Computed values

Formula	Symmetry	Method	Remark	Heat of formation [eV per atom]
Hf2TiZr6Ag3	Cmmm	HSE06	-	-0.05
GaSeI	P2₁/m, monoclinic	PBEsol+D3(BJ)	doubtful: it relaxed to a cell whose proportions differ from the given one's by over 8%	-0.68
Ti₆ZnSn	Pm3̄, cubic	PBEsol	-	-0.24
NbPd	P4/nmm, tetragonal	HSE06	-	-0.40
Mo2IrNi	I4/mmm	PBEsol	-	-0.14
Mo4SiC2P	P-6m2	HSE06	doubtful: it includes the strain energy of another functional's geometry	-0.13
BeZn₄Se₅	R3m, rhombohedral	r²SCAN	-	-0.84
HfTa₂Pt₂S₁₀	C2/m, monoclinic	TM	doubtful: it includes the strain energy of another functional's geometry	-0.89
B2PSb	R3m	LDA	-	0.10
PbSbO₂I	I4mm, tetragonal	LDA	doubtful: it includes the strain energy of another functional's geometry	-1.35
Ta4As3P5	P1	PBEsol	-	-0.66
InAl₄N₃As₂	I4̄m2, tetragonal	PBEsol	-	-0.64
SrAgIrGe₂	I4̄m2, tetragonal	PET-OMat-S (machine-learned potential)	-	-0.36
Zn5Cu4	I4/mmm	HSE06	-	-0.09
In4AlAs2Bi3	Imm2	r²SCAN	-	-0.17
HfNiSi	P4/nmm, tetragonal	LDA	-	-0.93
Ta₂W₂CN₃	Pm, monoclinic	LDA	doubtful: it includes the strain energy of another functional's geometry	-0.96
SrPt₃Cu₂	P6/mmm, hexagonal	LDA	-	-0.50
NaMgVO₄	Cmcm, orthorhombic	PBEsol	-	-2.51
Nb3V3C2N4	P3m1	N12	-	-0.80
Co5Al4Si	P4/mmm	r²SCAN	doubtful	-0.54
NbWTiC₃	Amm2, orthorhombic	HSE06	-	-0.16
NbZn₂Al	P4/mmm, tetragonal	PBEsol	-	-0.30
Sc₄Se₃SCl₄	Fmm2, orthorhombic	rVV10	-	-2.03
Be₃Mn₃Se₄Te₂	P3m1, trigonal	PBEsol	not the ground state	-0.27
HfPt₂Te₆	R3̄, rhombohedral	rVV10	-	-0.38
PdCu₄	I4/m, tetragonal	r²SCAN+rVV10	-	-0.07
RbNaAg4Au2S4	C2/m	BLYP	-	-0.48
Zr₃Ti₃Zn₂Si	P6̄2m, hexagonal	LDA	-	-0.37
AuCu3Zn4	P4/mmm	HSE06	doubtful: it includes the strain energy of another functional's geometry	-0.14
Rb₂LaYTe₄	P2/m, monoclinic	MACE-MPA-0 (machine-learned potential)	-	-1.47
VRu3	P63/mmc	MS-B86bl	doubtful: it includes the strain energy of another functional's geometry	-0.12